According to DFT-PBEsol, Pb2ZrTiO6 (space group Fm-3m) has a ρ of 8.251 g cm⁻³, a mean distance to the closest neighbouring atom of 2.144 angstrom, an a-axis lattice constant of 8.056 angstrom and a mean interatomic distance between lead and its 12 nearest neighbouring atoms of 2.849 angstrom.
At the DFT-PBE level, Al2InN3 (space group #6) shows a ρ of 4.754 g cm⁻³, a mean distance to the closest neighbouring atom of 1.945 angstrom, an a-axis lattice constant of 5.659 angstrom, a unit cell dimension b of 3.252 angstrom, a c-axis length of 8.003 angstrom and a β (conventional cell) of 90.10 degrees.
At the DFT-PBEsol level, Hg3Cd3SeS2Te3 (space group #8) shows a ρ of 6.726 g cm⁻³, a mean distance to the closest neighbouring atom of 2.615 angstrom, an a-axis lattice constant of 7.620 angstrom, a unit cell dimension b of 13.21 angstrom, a c-axis length of 7.623 angstrom and a β (conventional cell) of 109.4 degrees.
At the DFT-PBE level, LaYCl6 (space group P-6) shows a ρ of 3.531 g cm⁻³, a mean distance to the closest neighbouring atom of 2.877 angstrom, an a-axis lattice constant of 7.548 angstrom, a c-axis length of 4.198 angstrom, a mean interatomic distance between lanthanum and its 9 nearest neighbouring atoms of 2.953 angstrom and a mean interatomic distance between yttrium and its 9 nearest neighbouring atoms of 2.871 angstrom.
At the DFT-PBEsol level, hafnium zirconate (HfZrO4) (space group #88) shows a ρ of 8.420 g cm⁻³, an a-axis lattice constant of 5.054 angstrom and a c-axis length of 10.31 angstrom.
At the DFT-PBE level, GaBAs2 (space group #115) shows a ρ of 5.176 g cm⁻³, a mean distance to the closest neighbouring atom of 2.236 angstrom, a mean interatomic distance between boron and its 4 nearest neighbouring atoms of 2.175 angstrom and a mean interatomic distance between gallium and its 4 nearest neighbouring atoms of 2.418 angstrom.
According to DFT-PBE, Sn2ZrTiO6 (space group P4mm) has a ρ of 5.473 g cm⁻³, a mean distance to the closest neighbouring atom of 2.008 angstrom, an a-axis lattice constant of 5.576 angstrom, a c-axis length of 4.612 angstrom and a mean interatomic distance between tin and its 4 nearest neighbouring atoms of 2.410 angstrom.
At the DFT-PBEsol level, CoMnB2 (space group #26) shows a ρ of 7.199 g cm⁻³, a mean distance to the closest neighbouring atom of 1.955 angstrom, an a-axis lattice constant of 2.998 angstrom, a unit cell dimension b of 3.952 angstrom, a c-axis length of 5.276 angstrom and a mean interatomic distance between cobalt and its 7 nearest neighbouring atoms of 2.119 angstrom.
According to DFT-PBEsol, zircon (ZrSiO4) has a ρ of 4.651 g cm⁻³, a mean distance to the closest neighbouring atom of 1.714 angstrom, an a-axis lattice constant of 6.617 angstrom, a c-axis length of 5.978 angstrom and a mean interatomic distance between zirconium and its 8 nearest neighbouring atoms of 2.196 angstrom. As measured, it has a density of 4.56 g/cm³ (zircon) and a = 6.61, c = 5.98 Å (zircon).
At the PBE+D3(BJ) level, TaYBr4Cl4 (space group #3) shows a ρ of 3.973 g cm⁻³, a mean distance to the closest neighbouring atom of 2.469 angstrom, an a-axis lattice constant of 6.376 angstrom, a unit cell dimension b of 7.679 angstrom, a c-axis length of 6.401 angstrom and a β (conventional cell) of 102.8 degrees.
According to DFT-PBE, SnGeSi2O8 (space group #1) has a ρ of 3.187 g cm⁻³, a mean distance to the closest neighbouring atom of 1.690 angstrom, an a-axis lattice constant of 5.136 angstrom, a unit cell dimension b of 5.143 angstrom, a c-axis length of 7.407 angstrom and a mean interatomic distance between tin and its 4 nearest neighbouring atoms of 1.968 angstrom.
At the DFT-PBEsol level, In4B4N4As3P (space group #156) shows a ρ of 5.825 g cm⁻³, a mean distance to the closest neighbouring atom of 1.829 angstrom, an a-axis lattice constant of 6.820 angstrom, a c-axis length of 5.762 angstrom, a mean interatomic distance between phosphorus and its 3 nearest neighbouring atoms of 2.042 angstrom and a mean interatomic distance between arsenic and its 3 nearest neighbouring atoms of 2.139 angstrom.